DFT results

K3S2 (Immm) by the Bethe-Salpeter equation (on r²SCAN's bands) => BSE-calculated electron–hole binding energy of the lowest-lying spin-singlet exciton 1.939 eV, energy separation from S_1 to the first bright excitonic state 1394 meV, E(first non-dark singlet) − E(S_1) 49 meV, total oscillator strength of the lowest bright exciton 0.54 per nm³, polarization-maximized oscillator strength of the lowest bright excitonic transition 1.6 per nm³, exciton singlet–triplet splitting 672.0 meV